single niobium atom on free-standing graphene with a divacancy whose 4 rim atoms alternate N, O, N, ..., at the relaxed adatom position by r2SCAN+rVV10 (remark: the spin state depends on the k-mesh) => Hirshfeld moment on Nb 2.51 Bohr magnetons, total spin magnetic moment 3 Bohr magnetons